A Cl atom (bonded to Hf, and to Hf of the surface) of intact adsorbed HfCl4 on hydroxylated monoclinic HfO2(-111), with 2.3 terminal OH, 2.3 bridging OH and 2.3 H2O per nm² (coverage 0.76 per nm²) was studied in r2SCAN+rVV10 (remark: a bond of the surface opens), where its chlorine–hafnium bond length equals 2.52 Å, its Cl(adsorbate)-Hf(surface) bond distance equals 2.69 Å and its vertical offset Δz from the highest non-H atom of the pre-adsorption surface equals 0.7 Å.